DFT results

According to PBE0-D3(BJ)//ωB97X-D3(BJ), CuF(hfac)(g) → CuF(g) + hfac(g) (hfac: hexafluoroacetylacetonato) (remark: not checked against measurements) has a bond dissociation energy at 0 K of 3.40 eV.
At the r2SCAN+rVV10 level, the reaction O-H* + ZnEt2 → O-ZnEt* + C2H6 (first ligand exchange) on 4H-SiC(0001):OH, one OH group per outermost Si (computational cell spanning 0.98 nm^2) (remark: this method missed its lab check on barriers; on the hexagonally stacked one of this polytype's two terraces) shows an activation barrier (from the adsorbed state) of 0.49 eV, a transition-state energy (relative to the separated reactants) of -0.03 eV, a reverse barrier (from the adsorbed products) of 2.04 eV and an overall barrier (largest rise from any state to a later one, desorption included) of 0.49 eV.
According to HSE06 hybrid DFT, a Li atom occupying a Ga lattice site (Li(Ga)) in beta-gallium oxide [No. 12] (charge 0, spin 1, on the Ga site with 4 O at a mean 1.84 Å, about C1 symmetry, nucleus: Ga with 6 O at 1.93 to 2.06 Å, 2.02 Å from the atom with the most spin, mean of 2 alike) (remark: the isotropic part lacks core polarization) has an isotropic ⁶⁹Ga hyperfine coupling a of -32.5 MHz and an axial ⁶⁹Ga hyperfine coupling b (A∥ = a + 2b) of -0.40 MHz.
At the HSE06//r2SCAN+rVV10 level, the removal of one surface atom as LaBr3(g) on clean hexagonal La2O3(0001) surface after substitution of 5.8 O nm⁻² by 2 Br each (in-plane supercell area: 1.20 nm2) (remark: not checked against measurements; a rebuilt layer, which a real surface needn't reach; an upper bound) shows a removal energy (at the easiest site found, with any ligands taken from the surface) of 4.57 eV.